Computed values

Crystal & Space group & Method & Energy of mixing from MgZn2Se2Te and MgCd2Se2Te in the P3m1 structure [meV/atom] \\
\hline
CdMg$_2$Se$_4$Te$_2$Zn$_3$ & #8 & r2SCAN+rVV10 & 2.382 \\